{"compound": "vacant triply coordinated oxygen site next to one Sn and one Sr atom in HfO₂ with Δμ(O) set to −3 eV", "method": "VASP (PBEsol, Makov-Payne)", "remark": "Fermi level 2 eV below the conduction edge", "energy of formation [eV]": 2.22}